Simulation summary

HSE run on monoclinic hafnium(IV) oxide (P21/c), W_Hf-C_O, charge +1, spin 1/2, on the O site with 4 Hf at a mean 2.20 Å, about C1 symmetry, nucleus: C with 1 W at 1.91 Å and 3 Hf at 2.33 to 2.44 Å, part of the defect and with the most spin (remark: this charge is never the stable one) finished: ¹³C isotropic hyperfine parameter a_iso = 38.3 MHz, b(¹³C) (where A∥ = a + 2b) = 55.7 MHz, spin density integrated over the atom's Voronoi cell = 0.686 electrons, N_s↑ − N_s↓ in the atom's PAW sphere = 0.017 electrons, site-projected net spin of p character (PAW sphere) = 0.344 electrons
r2SCAN ΔSCF on r2SCAN+rVV10 geometries run on α-cristobalite SiO2(101), 4.9 Si-H nm⁻², O atom (in HO2; bonded to H and O) of reacted O2 (turned into HO2 (with H from the slab, on Si)), adsorbate coverage of 0.61 per nm² (remark: its lab check passed, but had no case like this; other products may be lower; less sure, as electrons probably drifted into a level that the hole pulls down) finished: O 1s binding energy (referenced to the vacuum level of the adsorbate-free surface, calibrated to one measured line) = 539.75 eV, O 1s chemical shift referenced to the substrate's own O 1s line = 2.02 eV, final-state contribution to the O 1s core-level shift relative to the substrate peak = 0.24 eV